Computed values

PBE+D3(BJ) predicts that Mo2V2S7Se in Pm has a volume of 17.1 Å³/atom.

r2SCAN gives Sr3Mn2WO9 in P63mc a calculated gap between filled and empty bands at the mesh's k-points, which can be wider than the band gap (0 if under 0.1 eV) of 0.80 eV.